DFT results

compound  symmetry  system  method  remark  result
orthorhombic Bi2InSbTe6  Imm2  -  MACE-MPA-0 (machine-learned potential)  -  lowest optical phonon frequency at Γ (imaginary shown as negative) 15.29 cm^-1
Zr2TaGe6  C222  -  GGA-PBEsol  -  heat of formation -0.54 eV per atom
tetragonal MgScIr4Ga2  P4/mmm  neutral Ga-on-Mg antisite, 32-atom cell  HISS  -  average DOS within approximately ±0.4 eV of the Fermi level 0.109 states/eV per atom
monoclinic Cd4Zn3SeS6  C2  close pair  GGA-PBEsol  -  pair interaction energy (negative = attractive) -0.013 eV
trigonal V2W(10-10) surface  P-3m1  3.7 Å film  SevenNet-l3i5 (machine-learned potential)  -  surface energy γ 3.34 J/m2
rhombohedral Pd2NiGe4(10-11) surface  R-3m  9.9 Å film  HISS  -  average DOS within approximately ±0.2 eV of the Fermi level 0.314 states/eV per atom
hexagonal Be2Zr  P6/mmm  -  GGA-PBEsol  -  heat of formation -0.16 eV per atom
monoclinic Cu7Al3  C2/m  -  DFT-LDA  doubtful: it includes the strain energy of another functional's geometry  heat of formation -0.22 eV per atom
orthorhombic Rh2Ni3(001) surface  Immm  12.8 Å film  r²SCAN  -  average DOS within approximately ±0.2 eV of the Fermi level 0.904 states/eV per atom; spin polarisation near the Fermi level -58.50 %; highest spin magnetic moment among all atomic sites 1.144 Bohr magnetons
tetragonal Ni5GaSe8  I-4m2  Se-site N (next to 1 Ga and 3 Ni), 1 in 16  r²SCAN  -  lattice parameter a 7.038 Å; lattice constant c 9.972 Å; average nearest-neighbor distance at the 4-coordinate dopant site 2.023 Å; atomic volume change ΔΩ/Ω_0 -4.290 %
orthorhombic InB4Sb5(100) surface  Imm2  7.5 Å film  GGA-PBEsol  -  calculated lowest direct bandgap 0.563 eV
FePt4Ni4  I4/mmm  (100) surface, 7.8 Å film  HSE  doubtful: the cells may be in different spin or electronic states, so their differences needn't come from the stated change  vacuum work function 4.66 eV
tetragonal Fe2CoPt3  P4/mmm  Co-site Ni, 25% Ni  AM05  -  average DOS within approximately ±0.4 eV of the Fermi level 0.977 states/eV per atom; spin polarisation near the Fermi level -47.83 %; total magnetic moment per cell 34.38 Bohr magnetons; highest spin magnetic moment among all atomic sites 2.980 Bohr magnetons
rhombohedral TiTa2Ru4Al(11-20) surface  R-3m  10.9 Å film  rMS-RPBEl  doubtful: it includes the strain energy of another functional's geometry  surface energy γ 2.58 J/m2
SrPd2Al  R-3m  -  PET-OMat-S (machine-learned potential)  -  C44 16.95 GPa; polycrystalline Poisson's ratio ν (Hill average) 0.316; speed of sound (longitudinal, polycrystalline) 3.732 km/s; transverse wave speed c_T in a polycrystalline solid 1.935 km/s; Debye temperature derived from elastic moduli 228.2 K
CaScCu2Ga2  P-3m1  -  r²SCAN  -  average DOS within approximately ±0.2 eV of the Fermi level 0.427 states/eV per atom